{"compound": "Bi3InMnSc", "space_group": "C2/m, No. 12", "method": "r2SCAN+rVV10", "largest local moment [μB]": 4.11, "magnetization [T]": 0.00, "magnitude of the spin polarization at the Fermi level [%]": 0.00, "min(E_non-FM) − EFM [meV per magnetic atom]": -17}
{"compound": "In2Ni3O6", "space_group": "C2/m, No. 12", "method": "r2SCAN+U", "largest local moment [μB]": 1.69, "magnetization [T]": 0.00, "min(E_non-FM) − EFM [meV per magnetic atom]": -3.7}
{"compound": "Fe2GeO5", "space_group": "Ima2, No. 46", "method": "HSE06", "largest local moment [μB]": 3.72, "magnetization [T]": 0.00, "min(E_non-FM) − EFM [meV per magnetic atom]": -258}
{"compound": "V2MgO5", "space_group": "Cmcm, No. 63", "method": "r²SCAN", "largest local moment [μB]": 0.69, "magnetization [T]": 0.00, "min(E_non-FM) − EFM [meV per magnetic atom]": -5}
{"compound": "Ni3Fe3P2", "space_group": "C2, No. 5", "method": "r²SCAN", "largest local moment [μB]": 2.77, "magnetization [T]": 0.00, "magnitude of the spin polarization at the Fermi level [%]": 0.00, "min(E_non-FM) − EFM [meV per magnetic atom]": -9}
{"compound": "Ni2WV", "space_group": "P2_1/m, No. 11", "method": "r²SCAN", "largest local moment [μB]": 0.78, "magnetization [T]": 0.03, "magnitude of the spin polarization at the Fermi level [%]": 0.00, "min(E_non-FM) − EFM [meV per magnetic atom]": -10}
{"compound": "NiCrC", "space_group": "P2_1/m, No. 11", "method": "r²SCAN", "largest local moment [μB]": 1.42, "magnetization [T]": 0.00, "magnitude of the spin polarization at the Fermi level [%]": 0.00, "min(E_non-FM) − EFM [meV per magnetic atom]": -43}
{"compound": "PdNi3O4", "space_group": "Cmmm, No. 65", "method": "r²SCAN", "largest local moment [μB]": 1.59, "magnetization [T]": 0.00}